LiAgAl2Se4 (I-42m) by HSE -> electron effective mass m* 0.22 m0
PbHg2Zn3Se6 (Pmm2, #25) by SCAN+rVV10 -> electron effective mass m* 0.12 m0
AlAsSSe3 (P1, #1), uniaxially strained by +1.6% along [010] by r²SCAN -> ΔE vs. the undeformed cell 0.385 meV/atom, uniaxial stress (tension positive) 0.294 GPa
Pt2Al3 (P-3m1, #164), uniaxially strained by -1% along [11-20] by r²SCAN -> average transverse strain 0.291 %